Calculated properties

Au₂Ni₇ in P-31m, #162 | HSE06 hybrid DFT | mean density of states in a window of roughly ±0.4 eV centred on EF 0.296 states/eV per atom | spin polarization around the Fermi energy -41.02 % | maximum local spin moment 0.961 μB
Co₃MnHf₂ in R-3m, #166, Co-site Cu (Cu_Co), 1 in 12 | r2SCAN meta-GGA | mean density of states in a window of roughly ±0.4 eV centred on EF 0.765 states/eV per atom | spin polarization around the Fermi energy -31.05 % | total magnetization of the cell 19.96 μB | maximum local spin moment 2.896 μB
Na in Im-3m | DFT-LDA (remark: doubtful) | mean density of states in a window of roughly ±0.4 eV centred on EF 0.518 states/eV per atom
Au₂CaGe₂ in I4/mmm, #139 | HSE06 hybrid DFT | mean density of states in a window of roughly ±0.4 eV centred on EF 0.262 states/eV per atom